Simulation summary

cubic HfN (hafnium nitride) in Fm3̄m, #225, Zn incorporated on the N sublattice
functional: r2SCAN meta-GGA
remark: not checked against measurements
solution energy of Zn relative to bulk Zn and N₂: 6.85 eV

amorphous mixed oxide of indium, gallium and zinc in the atomic proportions 2:1:2, O atom (bonded to 2 In and 1 Ga; 2.67 Å from the defect) at an O vacancy (charge +2; the missing O was bonded to 2 In, 1 Ga and 1 Zn; nearest metals Zn at 1.9 Å, Ga at 2.0 Å, In at 2.4 Å, In at 2.6 Å and Ga at 3.3 Å)
functional: r2SCAN meta-GGA
remark: such values missed their lab check; a learned potential made the glass
¹⁷O QCC (C_Q): 6.87 MHz
EFG asymmetry parameter η: 0.24

YAu2Si2 in I4/mmm
functional: r2SCAN + Boltzmann transport
remark: this method missed its lab check
a-axis phonon-limited resistivity at 295 K: 18.7 micro-ohm cm
ρ_c(295 K), phonon-limited: 17.5 micro-ohm cm
average electrical resistivity over crystal directions at 295 K, phonon scattering only: 18.3 micro-ohm cm

GaN (gallium nitride), Na incorporated on the Ga sublattice, charge -1, spin 1/2, about Cs symmetry, nucleus: N with 3 Ga at 1.94 to 1.95 Å and 1 Na at 2.26 Å, with the most spin
functional: HSE06 hybrid DFT
isotropic part of the nitrogen-14 hyperfine tensor: 27.4 MHz
nitrogen-14 anisotropic hyperfine parameter (A∥ − a)/2: 37.1 MHz
¹⁴N nuclear quadrupole coupling constant: 4.14 MHz
EFG asymmetry parameter η: 0.03
integrated spin magnetization in the atom's Voronoi volume: 0.791 electrons
PAW-sphere s spin population of the atom: 0.020 electrons

amorphous SiO2 with 4.1 Si-CH3 per nm², etch step (*O)3Si(CH3) + HCl(g) → (*O)3SiCl + CH4(g) (HCl replacing CH3), at the Si that starts bonded to O at 1.62, O at 1.64, O at 1.67 and C at 1.85 Å, whose 1.85 Å bond breaks, 1.45 nm² cell
functional: HSE06-D3(BJ)//r2SCAN+rVV10
remark: r2SCAN+rVV10 missed its lab check on barriers; may include the release of crowding strain; one patch of a glass that a learned potential made; one site of one small amorphous model
E(TS) − E(adsorbed reactants): 2.00 eV
ΔE_TS vs. isolated reactants: 1.67 eV
reverse barrier height measured from the adsorbed product state: 2.93 eV

am-InGaZnO₄, Zn atom (bonded to 4 O; to 3 O without the defect; 2.69 Å from the defect) at interstitial H (charge +1; as a hydroxyl; nearest metals Ga at 2.5 Å, Zn at 2.5 Å, Zn at 2.7 Å, Ga at 2.7 Å and Ga at 2.8 Å)
functional: HSE06 on r2SCAN geometries
remark: such values missed their lab check; a learned potential made the glass; includes a lasting rearrangement of the glass
⁶⁷Zn quadrupole coupling C_Q (eQV_zz/h): 42.2 MHz

monoclinic zirconia, O monovacancy complexed with N incorporated on the O sublattice, lowest-energy structure taken separately for each charge
functional: HSE06 hybrid DFT
remark: the supercell may bias an open shell's anisotropy; not checked against measurements
formation energy relative to the unstrained crystal at -1.5% hydrostatic volume strain, defect charge 0: 5 meV
formation energy relative to the unstrained crystal at +1.5% hydrostatic volume strain, defect charge 0: 4 meV
change in defect formation energy at -2% biaxial strain in the (001) plane for charge state 0: -8 meV
change in defect formation energy at +2% biaxial strain in the (001) plane for charge state 0: -18 meV
ΔE^f (q = 0, σ ∥ [100], ε = -1%): 8 meV
ΔE^f (q = 0, σ ∥ [100], ε = +1%): -8 meV

amorphous mixed oxide of indium, gallium and zinc in the atomic proportions 1:4:1, O atom (bonded to 1 In and 2 Ga; 1.71 Å from the defect) at interstitial H (charge +1; as a hydroxyl; nearest metals Ga at 2.4 Å, Ga at 2.5 Å, Ga at 2.6 Å, Ga at 2.6 Å and In at 2.7 Å)
functional: LAK on r2SCAN geometries
remark: such values missed their lab check; a learned potential made the glass
¹⁷O QCC (C_Q): 4.35 MHz

wurtzite GaN co-doped with Zn (25% of cation sites) and Ti (25% of cation sites), fully relaxed, single Ga₂₄Zn₁₂Ti₁₂N₄₈ SQS, single domain
functional: DFT-LDA
remark: the same calculation in r2SCAN+rVV10 missed its lab check
piezoelectric charge coefficient (d33): 6.2 pm/V
piezoelectric charge coefficient (d31): -2.8 pm/V
piezoelectric charge coefficient (d15): -3.2 pm/V
clamped-film piezoelectric coefficient d33,f along c: 3.81 pm/V

a-Ta₂O₅ with a surface OH coverage of 4.7 per nm², reaction O-H* + Hf(NEtMe)4 → O-Hf(NEtMe)3* + HNEtMe (Hf(NEtMe)4 = tetrakis(ethylmethylamido)hafnium), supercell area 1.27 nm², p_gas = 10 Pa
functional: transition-state theory on rev-vdW-DF2//r2SCAN+rVV10
remark: this method missed its lab check on sticking probabilities; an upper limit; no saddle was found; one patch of a glass that a learned potential made; the slab has a lower form
log10 of the reaction probability per surface collision at 250 °C: 0.0

the reaction Al(CH3)2* + WBr5* → Al(CH3)2Br* + WBr4* on W(110)
functional: harmonic transition-state theory on RPBE//rev-vdW-DF2
remark: close to its periodic image, so may depend on the cell's size; only an estimate, as no saddle converged; a reactant or product has no intact minimum
log10 of the forward rate constant in site⁻¹ s⁻¹ at 200 °C and unit coverages: 10.1
log10 of the forward rate constant in site⁻¹ s⁻¹ at 300 °C and unit coverages: 10.3
log10 of the forward rate constant in site⁻¹ s⁻¹ at 400 °C and unit coverages: 10.5

the reaction Co(CH3C(O)CHC(CH2)O)* → Co* + CH3C(O)CHC(CH2)O* on Co/Si-terminated CoSi(100)
functional: harmonic transition-state theory on rev-vdW-DF2
remark: this method missed its lab check on barriers; DFT didn't follow the whole path
log10(k_f/s⁻¹) at 200 °C: 0.2
log10(k_f/s⁻¹) at 300 °C: 2.5
log10(k_f/s⁻¹) at 400 °C: 4.1
300 °C reverse rate constant per site at unit coverages, log10(k/s⁻¹): 5.9

hexagonal NbSi₂ (niobium disilicide) in P6₂22, #180
functional: DFT (PBEsol)
remark: not checked against measurements
Schottky defect formation energy per formula unit, non-interacting defects: 7.51 eV
E_f of an antisite pair at infinite separation: 6.59 eV
Nb Frenkel pair formation energy for well-separated defects: 8.38 eV
Si Frenkel pair formation energy for well-separated defects: 5.91 eV

wurtzite GaN co-doped with Sr (16.7% of cation sites) and Ge (16.7% of cation sites), fully relaxed, single Ga₃₂Sr₈Ge₈N₄₈ SQS, single domain
functional: DFT (PBEsol)
remark: not checked against measurements; linear only in small strains
elastic constant C11: 237 GPa
elastic constant C12: 105 GPa
elastic constant C13: 79 GPa
elastic constant C33: 225 GPa
elastic constant C44: 63 GPa

a free-standing (100) film of 6 cation layers cut from monoclinic (P21/c) Hf0.5Zr0.5O2, Hf and Zr in alternate planes, with 2 × (O added as a peroxide) on each face per 27 Å² cell
functional: one-shot HSE06 on r2SCAN+rVV10 orbitals and geometries
remark: not checked against measurements; the k-mesh can miss a band edge
average ionization potential of the two surfaces: 8.73 eV
E_vac − E_CBM averaged over both faces: 4.33 eV
theoretical band-gap energy (counting any surface states): 4.40 eV

B2H6 adsorbed on Si(100)-(2×1), with one NH2 and one H on each dimer, and every NH2 on the same side of the row, coverage 0.85 per nm², intact
functional: HSE06-D3//r2SCAN+rVV10
remark: not checked against measurements
E_ads (negative for stable adsorption): -0.27 eV